Calculated properties

With PET-OMat-S (machine-learned potential), we obtain for LaPdGeN [P4/nmm] a polycrystalline shear modulus in the Voigt-Reuss-Hill approximation of 42.70 GPa, a Young's modulus E in the Hill approximation of 114.2 GPa, a second-order elastic constant C11 of 131.1 GPa, a second-order elastic constant C12 of 97.90 GPa, a second-order elastic constant C13 of 100.3 GPa and a second-order elastic constant C33 of 223.5 GPa.

With HSE06, we obtain for Sr2AsBr [R-3m] an incompressibility of 29 GPa.

Calculations on Al6Se5S [P3m1] (at 2 GPa) with HSE06+D3 yield a cell volume per atom of 23 Å³ per atom.

With rev-vdW-DF2, we obtain for Sn2PtTe6 [P-3m1] (-3.6% biaxial strain in the (10-10) plane) a cell volume per atom of 28 Å³ per atom.

Calculations on LiCa5Cd5Sn [Imm2] with HSE06 yield a ΔE_f of -0.4 eV/atom.

Calculations on Ti4ZnSiC2 [P-6m2] with PET-OMat-S (machine-learned potential) yield a polycrystalline shear modulus in the Voigt-Reuss-Hill approximation of 86.14 GPa, a Young's modulus E in the Hill approximation of 213.2 GPa, a second-order elastic constant C11 of 271.5 GPa, a second-order elastic constant C12 of 86.04 GPa, a second-order elastic constant C13 of 63.19 GPa and a second-order elastic constant C33 of 254.5 GPa.

With PET-OMat-S (machine-learned potential), we obtain for TaMoNiAl9 [R3] a polycrystalline shear modulus in the Voigt-Reuss-Hill approximation of 66.98 GPa, a Young's modulus E in the Hill approximation of 170.1 GPa, a second-order elastic constant C11 of 191.0 GPa, a second-order elastic constant C12 of 87.83 GPa, a second-order elastic constant C13 of 74.62 GPa and a second-order elastic constant C33 of 257.2 GPa.

With HSE06+D3(BJ), we obtain for C22H14N2 [P21/c] a theoretical E_g of 2.9 eV.

Calculations on Mg2PbZnTe4 [Pm] (+0.5% [100] uniaxial strain) with PET-MAD-S 1.6 (machine-learned potential) yield a cell volume per atom of 34 Å³ per atom.

With HSE06, we obtain for tetragonal double perovskite Sr2ZnWO6 an E_onset (α = 10 μm⁻¹) of 4.854 eV, a reflectance (589 nm) of 12.92 %, a n(589 nm) of 2.122, an Im(ñ) at 589 nm of 0.000, a n(193 nm) of 2.179 and an Im(ñ) at 193 nm of 1.534.

Calculations on C14H14N4O6 [P-1] with rVV10 yield a conduction-band effective mass of 4.18 m_0.

Calculations on Y2Ni4In3 [P-3m1] with r²SCAN+rVV10 (remark: doubtful: it includes the strain energy of another functional's geometry) yield a ΔE_f of -0.4 eV/atom.

With MACE-MPA-0 (machine-learned potential), we obtain for LaPd6As [P4/mmm] an incompressibility of 131 GPa.

Calculations on HfSTe [F-43m] with HSE06 yield a Poisson's ratio ν_H in the Hill approximation of 0.252, a polycrystalline longitudinal elastic wave velocity v_l of 3.247 km/s, a shear sound speed (polycrystalline) of 1.871 km/s and a Debye temperature from elastic constants of 203.0 K.

Calculations on TiW2CrN4 [P3m1] (P3m1 ordering, 4% unlike pairs) with PBEsol yield a theoretical E_g of 0.0 eV.

Calculations on Hf4Si2CP [P-3m1] with PBEsol yield a cell volume per atom of 16 Å³ per atom.